Calculated properties

- Ag8Ga2Sn (Imm2): r²SCAN Re εr at 633 nm wavelength -9.6, imaginary relative permittivity (2nk) at 633 nm 10
- monoclinic Pd4Sr3Ge2 (C2/m): r²SCAN Re εr at 633 nm wavelength 0.09, imaginary relative permittivity (2nk) at 633 nm 11